## monoclinic zirconium dioxide (P2_1/c, no. 14), Cl_O–N_O pair, charge -1, spin 1/2, on the O site with 4 Zr at a mean 2.21 Å and the O site with 3 Zr at a mean 2.09 Å, about C1 symmetry, nucleus: O with 4 Zr at 2.15 to 2.28 Å, 3.75 Å from the atom with the most spin
r²SCAN on HSE06 geometries results
remark: the sign means little, as η is near 1
nuclear quadrupole coupling constant of ¹⁷O: -0.39 MHz

## amorphous ternary oxide containing indium and gallium in a mole ratio of 2 to 1, H on metal at interstitial H (charge -1)
LAK on r²SCAN geometries results
remark: such values missed their lab check, which had only other elements; a learned potential made the glass; some sites aren't minima in HSE06; some sites include a lasting rearrangement of the glass; most sites probably have a lower form
arithmetic mean of the ²H C_Q magnitudes at 32 sites: 0.061 MHz
min. absolute ²H QCC (C_Q, 32 sites): 0.036 MHz
largest absolute ²H quadrupole coupling constant C_Q among 32 sites: 0.099 MHz
variability (1 SD) in the magnitude of the ²H QCC (C_Q) across 32 sites: 0.017 MHz
mean ²H abs(C_Q), 3 sites bonded to 1 Ga: 0.081 MHz
mean ²H abs(C_Q), 4 sites bonded to 1 In: 0.057 MHz